Simulation summary

NaSnBr3 [Cmc21]; r²SCAN+rVV10 (remark: without LO-TO splitting); top zone-centre optical mode: 192 cm-1